Calculated properties

formula	space group	functional	result
ErAuH	R-3m	DFT (r2SCAN)	density 11.78 g/cm³; energy above competing phases 182 meV/atom; states at Fermi level 0.27 per eV per atom
Ca₃H₂CO₄	C2, no. 5	DFT (r2SCAN)	density 3.05 g/cm³; energy above competing phases 157 meV/atom; cohesive energy 5.13 eV/atom
MgLa₂BaO₅	I4/mcm, no. 140	DFT (r2SCAN)	density 6.21 g/cm³; energy above competing phases 28 meV/atom; cohesive energy 6.17 eV/atom
In₄Rh₄La	P4/nmm, no. 129	DFT (r2SCAN)	density 9.54 g/cm³; energy above competing phases 26 meV/atom; cohesive energy 4.52 eV/atom; states at Fermi level 0.37 per eV per atom
InAcI	P-3m1, no. 164	vdW-DF-cx	density 6.78 g/cm³; states at Fermi level 0.086 per eV per atom
OsZrGe	P-62m, no. 189	DFT (r2SCAN)	density 11.80 g/cm³; cohesive energy 6.58 eV/atom; states at Fermi level 0.444 per eV per atom
Zr2Ga6H	Amm2	DFT (r2SCAN)	density 7.12 g/cm³; cohesive energy 3.81 eV/atom; states at Fermi level 0.158 per eV per atom
SrBNCl2	R3m	r2SCAN+rVV10	density 2.83 g/cm³; energy above competing phases 47 meV/atom; cohesive energy 5.41 eV/atom